First-principles data

formula; case; theory; remark; electric quadrupole coupling constant C_Q of the O-17 nucleus [MHz]
amorphous InGaZnO4 of low density (5.24 g/cm³); "O atom (bonded to 1 In and 2 Ga; 3.03 Å from the defect) at interstitial H (charge +1; as a hydroxyl; nearest metals Ga at 2.4 Å, Zn at 2.5 Å, Ga at 2.7 Å, Ga at 3.4 Å and Zn at 3.5 Å)"; LAK on r2SCAN geometries; "such values missed their lab check; a learned potential made the glass; the sign means little, as η is near 1"; -3.25